DFT results

Q: What does PBEsol give for BaPt<sub>3</sub>As [Cmcm, no. 63]?
A: The DOS within ~0.2 eV of E<sub>F</sub> is 0.487 states/eV per atom, the Voigt–Reuss–Hill shear modulus is 38.48 GPa, the VRH Young's modulus is 105.4 GPa, the ν (Hill average) is 0.370, the longitudinal sound speed in the polycrystalline material is 3.735 km/s and the polycrystalline transverse sound velocity is 1.697 km/s.

Task: estimate the r2SCAN+SOC result for LaPd<sub>2</sub>Sn<sub>2</sub> [C2/m, no. 12].
Answer: DOS within ~0.2 eV of E<sub>F</sub> 0.502 states/eV per atom

Task: estimate the LDA result for L21 HoCu2In.
Answer: DOS within ~0.2 eV of E<sub>F</sub> 2.937 states/eV per atom, Fermi velocity averaged over the Fermi surface 0.974 10⁵ m/s, spin polarisation of the electronic states near the Fermi level -84.34 % and largest single-site spin moment (m<sub>max</sub>) 3.638 μ_B

Task: estimate the r2SCAN result for Ti<sub>2</sub>Rh(0 0 1) [I4/mmm, no. 139] (slab thickness = 14.5 Å).
Answer: DOS within ~0.2 eV of E<sub>F</sub> 1.106 states/eV per atom